Calculated properties

| Formula | Symmetry | System | Method | Remark | Result |
|---|---|---|---|---|---|
| MoN | P6$_3$/mmc | lead dopant on a molybdenum site (PbMo) (site 2 of 2), 1 out of 16 | LDA | - | mean density of states in a window of roughly ±0.4 eV centred on E$_F$ 0.460 states/eV per atom |
| Ba$_2$TiFeO$_6$ | Fm$\bar{3}$m | zirconium dopant on a titanium site (ZrTi), 1 out of 4 | r2SCAN+rVV10 | - | mean density of states in a window of roughly ±0.4 eV centred on E$_F$ 0.151 states/eV per atom; spin polarisation of the electronic states near the Fermi level 91.60 %; M$_{tot}$ per cell 16 Bohr magnetons; maximum local spin moment 3.711 Bohr magnetons |
| La$_4$GaSb | C2/c | - | r2SCAN | - | mean density of states in a window of roughly ±0.4 eV centred on E$_F$ 1.003 states/eV per atom |
| Ba$_2$Bi | I4/mmm | - | HSE06 | - | mean density of states in a window of roughly ±0.4 eV centred on E$_F$ 0.437 states/eV per atom |
| HfZr$_2$Co$_3$ | P$\bar{3}$m1 | - | PBEsol | doubtful: two programs disagree under PBEsol | mean density of states in a window of roughly ±0.4 eV centred on E$_F$ 0.982 states/eV per atom; maximum local spin moment 0.690 Bohr magnetons |
| RbVSe$_2$ | Fddd | - | r2SCAN | - | mean density of states in a window of roughly ±0.4 eV centred on E$_F$ 0.409 states/eV per atom; spin polarisation of the electronic states near the Fermi level 87.26 %; maximum local spin moment 1.898 Bohr magnetons |
| Ti$_2$Sn | Cmcm | gallium dopant on a tin site (GaSn), 1 out of 12 | PBEsol | - | mean density of states in a window of roughly ±0.4 eV centred on E$_F$ 1.084 states/eV per atom |
| Hf$_3$Ti$_2$N$_5$ | I4/mmm | lead dopant on a hafnium site (PbHf) (site 2 of 2), 1 out of 15 | HSE06 | - | mean density of states in a window of roughly ±0.4 eV centred on E$_F$ 0.307 states/eV per atom |
| Co$_2$CuSi$_2$ | P4/mbm | - | vdW-DF3-opt1 | - | mean density of states in a window of roughly ±0.4 eV centred on E$_F$ 0.334 states/eV per atom |
| Mg$_2$YAg | F$\bar{4}$3m | - | LDA | - | mean density of states in a window of roughly ±0.4 eV centred on E$_F$ 0.592 states/eV per atom |
| Ni$_6$TiSi$_2$Ge$_2$ | Amm2 | - | HSE06 | - | mean density of states in a window of roughly ±0.4 eV centred on E$_F$ 0.374 states/eV per atom; mixing energy relative to Ni$_6$TiGe$_4$ and Ni$_6$TiSi$_4$ in the P$\bar{6}$m2 structure -8.671 meV/atom |
| Pt$_8$Au | I4/mmm | neutral platinum vacancy defect (VPt) (next to 1 Au and 11 Pt), calculated in a cell of 27 atoms | TASK | - | mean density of states in a window of roughly ±0.4 eV centred on E$_F$ 1.335 states/eV per atom |